Computed values

| Crystal | System | Method | Remark | Length of the new C-Si bond in the product (shorter of two) [Å] | Length of the new C-Si bond in the product (longer of two) [Å] |
|---|---|---|---|---|---|
| bare Si(001)-(2×1) surface with rebonded SB steps | reaction C2H2(g) → C2H2* (addition to dangling bonds; one C atom bonds to each site) at two neighbouring rebonded atoms at a step's foot (bare Si and bare Si), 4.73 nm² surface cell | r2SCAN+rVV10 | a structure isn't fully relaxed; the steps were kept buckled, though a level form with spins is lower in some methods | 1.91 | 1.92 |